DFT results

1. Ti₂Zr₂S₇Se (No. 156): rev-vdW-DF2 E_form -1.51 eV atom⁻¹
2. MoRu₃Ni₂ (No. 38), [100] axis strained uniaxially by -2%: DFT-PBEsol calculated VBM–CBM gap 0.00 eV
3. TiNiAl (No. 194): RPA@r2SCAN (remark: doubtful: it includes the strain energy of another functional's geometry) E_form -0.46 eV atom⁻¹
4. CrMnPt₆ (No. 123), (110) plane strained biaxially by +2%: SevenNet-0 (machine-learned potential) V/N 15.5 Å³ per atom
5. Cd₆HgTe₇ (No. 160): DFT-r2SCAN electron band mass 0.07 m_e
6. Ti2ZrSnS8 (P2/m): r2SCAN+rVV10 (remark: doubtful) electron band mass 0.50 m_e
7. Zn4O3S (I-42m), +1.6% uniaxial strain along [110]: GLLB-SC calculated E_g^dir 2.179 eV
8. FeSbP (Pmn21): DFT-r2SCAN bulk modulus 141 GPa